Computed values

PBE+D3(BJ) gives a sheet of BiSbTe3 (P2/m) (1 layer) an electron affinity of 4.26 eV.

DFT-PBE gives a Sn substitutional on In (site 2 of 6) in In$_{6}$PAs$_{3}$Sb$_{2}$ (Cm, no. 8) (on 1 of 12 sublattice sites) a density of states within about 0.4 eV of the Fermi level of 0.395 states/eV per atom.

PET-OMat-S (machine-learned potential) predicts that a neutral Se vacancy in ThGeSe (I4/mmm) (30-atom cell, from the pure elements) has a formation energy of 4.06 eV.

DFT-PBEsol predicts that Cd4SnSiO8 (F-43m) (remark: doubtful) has a hole mass (harmonic mean over directions) of 1.288 m_e.